First-principles data

According to DD-PBE0 on HSE06 geometries, a H–Ta defect pair (H_i–Ta_Hf) in ferroelectric orthorhombic hafnium(IV) oxide (charge -3, spin 1/2, about C1 symmetry, nucleus: Hf with 7 O at 2.04 to 2.27 Å, 3.47 Å from the atom with the most spin) (remark: the electron may be partly the host's own) has a N↑ − N↓ in the atom's Voronoi cell of 0.002 electrons.

According to ωB97M-V/C-PCM//B3LYP-D4, the aqueous oxidation of the Si-Si bond of SiF3-Si(GeH3)3 (a cluster model of SiGe) by peracetic acid (3 further explicit waters, etchant at 1 mol/L, an alternative to the lowest path found, multistep oxidation) (remark: this method missed its lab check) has a Gibbs energy of activation at 25 °C taken as the largest increase from the reactants or any preceding minimum of 64.4 kJ mol⁻¹.

According to r²SCAN-D4/SMD//B3LYP-D4, the cleavage of the Ge–Si bond by aqueous F⁻ in the GeH2(SiH3)-SiH3 cluster model of SiGe (6 further explicit waters, etchant at 1 mol/L, an alternative to the lowest path found, direct path with no adduct) (remark: this method missed its lab check; rough, as a constrained structure stands in for a saddle; ωB97M-V's barriers for Ge and SiGe are far above those from measured etch rates) has a Gibbs energy of activation at 25 °C taken as the largest increase from the reactants or any preceding minimum of 169.2 kJ mol⁻¹.

At the r²SCAN+rVV10 level, the etch step (*O)3SiF + CHF3(g) → (*O)2SiF2 + *OCHF2 (CHF3 breaking the Si-O back bond) on amorphous SiO2 with a surface F coverage of 4.1 nm⁻² (at the Si that starts bonded to F at 1.56, O at 1.61, O at 1.62 and O at 1.64 Å, whose 1.64 Å bond breaks, 1.45 nm² cell) (remark: one edge is a state of the slab's back; one patch of a glass that a learned potential made; one site of one small amorphous model; the surface is metastable, as it has a lower form) shows an E_HOMO (slab, before reaction, vs. vacuum) of -8.84 eV and a lowest unoccupied level of the slab relative to the vacuum level before reaction of -2.35 eV.

At the HSE06 level, an O–Mg defect pair (O_i–Mg_Si) in 4H-carborundum (4H polytype, charge +1, spin 1/2, on the quasi-cubic site of Si, about C1 symmetry, nucleus: Si with 4 C at 1.86 to 1.88 Å, 1.86 Å from the atom with the most spin, the higher in isotropic coupling's size of 2 such) (remark: the isotropic part lacks core polarization) shows an isotropic ²⁹Si hyperfine parameter A_iso of 30.0 MHz and a ²⁹Si anisotropic hyperfine parameter b (with A∥ = a + 2b) of 0.66 MHz.

At the PBE0-D3(BJ)/SMD//B3LYP-D4 level, the aqueous cleavage of the Ge-Si bond of GeH2(OH)-SiH3 (a cluster model of SiGe) by F⁻ with NH4⁺ (3 further explicit waters, etchant at 1 mol/L, its parts already together, associative path) (remark: this method missed its lab check; the change with temperature is unreliable; ωB97M-V's barriers for Ge and SiGe are far above those from measured etch rates) shows a common logarithm of the transition-state theory (TST) rate per bond per second with 1 molar pre-associated etchant at 80 °C of -8.5.

According to rev-vdW-DF2//r²SCAN+rVV10, the ligand transfer F* + Al(CH3)3 → CH3* + AlF(CH3)2, which hands CH3 to a top Sc atom (originally bonded to 6 F) on sixfold-coordinated site on ScF3(100) (1.62 nm² cell) (remark: r2SCAN+rVV10 missed its lab check on barriers; a higher saddle may lie on the way; a lower path may exist) has an energy barrier from the adsorbed state of 0.56 eV, a saddle-point energy relative to the separated reactants of -0.96 eV, a reverse activation barrier relative to the adsorbed products of 0.57 eV and an overall activation barrier including product desorption (maximum energy increase from any state to a subsequent one) of 2.06 eV.

At the collision-limit rate theory on ωB97M-V//ωB97X-D3(BJ) level, the gas-phase ligand exchange CoCl2 + SiH3N(CH3)2 → Co(N(CH3)2)Cl + SiH3Cl (remark: not checked against measurements; no saddle was found, and the real rate may be far lower) shows a log10 of an upper limit on the reaction probability per collision at 100 °C in the high-pressure limit of -5.9, a log10 of an upper limit on the reaction probability per collision at 200 °C in the high-pressure limit of -4.5, a log10 of an upper limit on the reaction probability per collision at 300 °C in the high-pressure limit of -3.6 and a log10 of an upper limit on the reaction probability per collision at 400 °C in the high-pressure limit of -3.0.

At the PBE0-D3(BJ)/SMD//B3LYP-D4 level, H2SO4-induced splitting of In(OH)2(H2O)-OIn(OH)2(H2O) (In2O3 model cluster) at its In–O bond under aqueous conditions (3 further explicit waters, etchant at 1 mol/L, its parts already together, an alternative to the lowest path found, a path on which the metal first binds the new group) (remark: this method missed its lab check; the metal has fewer neighbors than in many solids, so may react far more easily than its film; the metal may hold too few waters; ωB97M-V's barriers on metals are below measured ones; forms with a further bridge, which can be much lower, were left out) shows a Gibbs energy of activation at 25 °C taken as the largest increase from the reactants or any preceding minimum of 49.6 kJ mol⁻¹.

At the HSE06 on r²SCAN geometries level, an O atom (bonded to 2 Ga and 1 Zn; 2.74 Å from the defect) at an O vacancy holding one H (charge +1; as H on metal; the missing O was bonded to 1 In and 2 Ga; nearest metals Ga at 1.7 Å, In at 2.7 Å, Ga at 2.9 Å, Ga at 3.0 Å and Zn at 3.1 Å) in amorphous In-Ga-Zn-O (In:Ga:Zn = 1:2:1) (remark: such values missed their lab check; a learned potential made the glass) shows a ¹⁷O C_Q of -4.80 MHz.

At the HSE06-D3(BJ) on r²SCAN+rVV10 geometries level, a bilayer of GaSe-type GaInSe2 (Se-Ga-In-Se from the bottom) on SnSe2 midway between AbC AbbA and AbC BccB stacking (sites lettered from the bottom, anions in capitals, strained to a common lattice) (remark: not checked against measurements; sensitive to the layer spacing, which this method didn't relax) shows an energy relative to AbC AbbA stacking of 31.57 meV per unit cell.

At the rev-vdW-DF2 level, the TiSi(210) slab with one Pt atom substituted at the Si site 5.0 Å below its Si/Ti-terminated surface (axes b < c < a) (remark: this method missed its lab check on pure metals) shows a Pt-for-Si substitution energy vs. solid platinum and silicon of 0.48 eV.

According to optB88-vdW//rev-vdW-DF2, the reaction Ru(C6H6)(tmm)* → Ru(CH2C(CH)CH2)(C6H6)* + H* on Ru(0001) precovered with 7.5 CO per nm² (1.59 nm² cell, tmm: trimethylenemethane) (remark: the same calculation in rev-vdW-DF2 missed its lab check on clean surfaces' barriers; any barrier to entering the layer is left out) has an energy of the activated complex relative to the reactant in the gas phase of -1.27 eV.

At the rev-vdW-DF2 level, dissociation of adsorbed Al(CH3)I into adsorbed AlI and CH3 on the (101) surface of θ-CuAl2, Al/Cu-terminated (remark: this method puts whole depositions too far uphill) shows a reaction energy with each species adsorbed separately of 0.15 eV.

According to PBE0-D3(BJ)/SMD//B3LYP-D4, the aqueous cleavage of the Si-O bond of SiF3-OPO(OH)2 (a cluster model of phosphosilicate glass) by HF (3 further explicit waters, etchant at 1 mol/L, associative path) (remark: this method missed its lab check) has a relative Gibbs energy of the post-reaction complex (25 °C, separated reactants as zero) of -43.6 kJ mol⁻¹.

According to HSE06, a Si–Ge defect pair (Si_La–Ge_La) in hexagonal lanthanum sesquioxide (charge -1, spin 1/2, about C1 symmetry, nucleus: La with 7 O at 2.39 to 2.88 Å, 3.48 Å from the atom with the most spin) (remark: this charge is never the stable one; the isotropic part lacks core polarization) has a smallest-magnitude principal value of the ¹³⁹La hyperfine tensor of 50.5 MHz, a ¹³⁹La A-tensor principal component (intermediate in magnitude) of 51.2 MHz and a largest-magnitude principal value of the ¹³⁹La hyperfine tensor of 88.7 MHz.